Simulation summary

At the HSE06 level, MgCrVO4 (Imma) shows a largest atomic moment of 2.45 μB, a magnetisation of 0.16 T and a lead of parallel spins over the best other order of -35 meV per magnetic atom.

According to r2SCAN, Ti2Te (C2/m, monoclinic) has a largest atomic moment of 0.60 μB, a magnetisation of 0.00 T, a size of the spin polarisation at Fermi level of 0.00 % and a lead of parallel spins over the best other order of -12 meV per magnetic atom.